## intermetallic W2Ir3Co3 [Pm]
MVS results
density of states within about 0.2 eV of the Fermi level: 0.516 states/eV per atom
spin polarisation near the Fermi level: -16.39 %
largest spin moment on one atom: 1.379 μB

## yttrium silver oxide (YAgO3) [R-3c], in the unit cell of YCuO3
PBEsol results
remark: doubtful
density of states within about 0.2 eV of the Fermi level: 0.124 states/eV per atom

## lithium ytterbium silicide (LiYbSi) [P-6m2]
r2SCAN-L results
density of states within about 0.2 eV of the Fermi level: 0.522 states/eV per atom

## VRh [P4/mmm], +2% uniaxial strain along [100]
r2SCAN+SOC results
density of states within about 0.2 eV of the Fermi level: 1.071 states/eV per atom
mean Fermi velocity: 4.359 10⁵ m/s
energy relative to the unstrained cell: 5.062 meV/atom
uniaxial stress, positive in tension: 5.986 GPa

## intermetallic Sc2Pd3Ag [P4mm]
LAK results
density of states within about 0.2 eV of the Fermi level: 0.550 states/eV per atom

## BaMn2Si2 [I4/mmm]
optB86b-vdW results
density of states within about 0.2 eV of the Fermi level: 0.803 states/eV per atom
largest spin moment on one atom: 2.482 μB

## intermetallic MoCr4Al [F-43m]
LDA results
density of states within about 0.2 eV of the Fermi level: 0.626 states/eV per atom

## iron silicide (Fe6Si) [R-3m], ISPIN = 1
PBEsol+SOC results
density of states within about 0.2 eV of the Fermi level: 2.714 states/eV per atom

## intermetallic AuPdSn4 [I-4m2]
WC results
density of states within about 0.2 eV of the Fermi level: 0.437 states/eV per atom

## intermetallic AgCuAuSn [Pmmm]
vdW-DF2 results
density of states within about 0.2 eV of the Fermi level: 0.292 states/eV per atom

## ordered Ta0.5Nb0.5Pd3 [P-6m2], (11-20) biaxial strain, ε∥ = +2%, ε⊥ = 0
r2SCAN+SOC results
density of states within about 0.2 eV of the Fermi level: 0.496 states/eV per atom

## WGaF6 [F-43m]
WC results
density of states within about 0.2 eV of the Fermi level: 1.795 states/eV per atom

## PdAu4 [Immm]
AM05 results
density of states within about 0.2 eV of the Fermi level: 0.318 states/eV per atom

## hafnium nitride (Hf2N) [P42/mnm]
N12-SX results
density of states within about 0.2 eV of the Fermi level: 0.324 states/eV per atom

## intermetallic BaZnBi2 [I4/mmm]
LDA results
density of states within about 0.2 eV of the Fermi level: 0.149 states/eV per atom

## intermetallic V6CrFe [Cmmm], at 5 GPa
MS2 results
density of states within about 0.2 eV of the Fermi level: 1.099 states/eV per atom